Computed values

With PBEsol+DMFT, we obtain for a (1 0 0)-oriented Al2Fe3 surface (Fdd2) (film thickness 6.4 Å) a calculated bandgap of 0.00 eV.